Ti2V4W3 (P-3m1) by HSE06 -> density of states N(E) averaged over approximately EF ± 0.2 eV 1.156 states/eV per atom
Hf2Zr2VSe10 (#12), free-standing 2D crystal, 1 layer by rVV10 -> density of states N(E) averaged over approximately EF ± 0.2 eV 0.353 states/eV per atom, spin polarisation of the electronic states near the Fermi level 80.79 %, highest spin moment of any atom 1.252 μ_B